Crystal	Space group	Case	Method	Remark	Result	experimental value
cubic Cl6Fr2InSc	Fm-3m, no. 225	neutral francium self-interstitial (Fr_i), supercell size: 30 atoms	DFT (r2SCAN)	-	net spin moment of the cell 0.998 μB; largest spin moment on one atom 0.431 μB	-
rhombohedral HfLa4O12Ti2	R-3, no. 148	-	MACE-MPA-0 (machine-learned potential)	-	elastic Debye temperature 416.2 K	-
MoPt6Pd	P4/mmm	Au substituting for Pt (next to 4 Pd and 8 Pt), 1 in 24	vdW-DF3-opt1	-	density of states within about 0.4 eV of the Fermi level 0.982 states/eV per atom	-
γ′-Ni3Al	Pm-3m	Li substituting for Al, 1 in 8	PBEsol+DMFT	-	largest lasting moment of a d shell in the paramagnet 0.179 μB; largest instantaneous moment of a d shell 1.002 μB	-
monoclinic F5H2K2MnO	P21/m, no. 11	nitrogen incorporated on the oxygen sublattice (N_O), 1 in every 4 substituted	DFT (r2SCAN)	not the ground state	substitution energy 4.4 eV	-
InAlP2	Pm	Cd substituting for In (site 3 of 3), 1 in 6	hybrid DFT (HSE06)	-	calculated widest gap near the Fermi level 1.946 eV; calculated gap between filled and empty levels 0.000 eV	Al0.5In0.5P (alloy, F-43m): smallest direct gap = 2.61 eV (film, 6e+17 carriers per cm³, p-type cladding layer in laser structure, photoreflectance)
delta-Al3Ni2	-	-	DFT (r2SCAN)	-	density of states within about 0.2 eV of the Fermi level 0.236 states/eV per atom	-
trigonal Ag3Au2La4	P-3m1, no. 164	neutral gold on the lanthanum site (Au_La) (7-fold site), supercell size: 36 atoms	DFT (r2SCAN)	-	density of states within about 0.4 eV of the Fermi level 0.706 states/eV per atom	-